Calculated properties

r2SCAN+rVV10 predicts that the (011) face of ZnSn₂Sb₂ (Imma) has a WF of 4.7 eV.
r2SCAN gives the (201̄) face of Ba₂Tc₃O₈ (Cmmm) a WF of 3.4 eV.
r2SCAN predicts that the (10-10) surface of Cr4InGeC2 (P63/mmc) has a WF of 4.3 eV.
r2SCAN gives the (011̄1) face of TiV₂N₃ (P3̄m1) a WF of 3.2 eV.
r2SCAN+rVV10 gives the (0001) face of Ca₅Sb₃ (P6₃/mcm) a WF of 2.3 eV.
r2SCAN predicts that the (011̄2) face of Sm₂Mn₂Co₁₅ (R3̄m) has a WF of 3.8 eV.
r2SCAN gives the (103) face of MnCoB (Pnma) a WF of 4.2 eV.
r2SCAN predicts that the (210) surface of Cu3O4 (Fm-3m) has a WF of 6.8 eV.
r2SCAN gives the (103) face of tulameenite (FePt₂Cu) a WF of 4.8 eV.
r2SCAN gives the (0001) face of ScRe₂Os₂B₃C₂ (P6₃/mmc) a WF of 3.0 eV.
r2SCAN gives the (011) surface of YCoRu (Imma) a WF of 2.7 eV.
r2SCAN gives the (111) surface of Y2FeRu (I4/mmm) a WF of 2.8 eV.